DFT results

scalar-relativistic r²SCAN run on isolated neutral B–Nb atom pair, lowest state identified, negative values mean the niobium end is negative finished: dipole moment (0.4 Å apart) = 1.23 D, dipole moment (0.45 Å apart) = 1.52 D, dipole moment (0.5 Å apart) = 1.83 D, dipole moment (0.6 Å apart) = 2.49 D, dipole moment (0.7 Å apart) = 3.01 D, dipole moment (0.8 Å apart) = 3.46 D
ωB97X-D3(BJ) run on gaseous Mo(N(CH3)2)3(OSiH3) finished: dipole moment = 2.41 D
ωB97M-V without VV10//ωB97X-D3(BJ) run on gaseous SnMe2(NH2)2, name: diamidodimethyltin finished: dipole moment = 0.70 D
ωB97M-V without VV10//ωB97X-D3(BJ) run on gaseous C2HCl3, name: trichloroethylene finished: dipole moment = 0.85 D, mean static electronic polarizability = 10.3 Å³